DFT results

crystal & case & method & shortest interfacial C-Mo bond, adsorbate C to substrate Mo [Å] \\
\hline
hexafluoroacetylacetone (enol) adsorbed on bare Mo(110) & molecular adsorption, coverage 0.89 nm⁻² & rev-vdW-DF2 & 2.17 \\